compound; symmetry; method; computed electronic band gap [eV]
SnHgCuAgSe4; I-4; r2SCANh; 0.28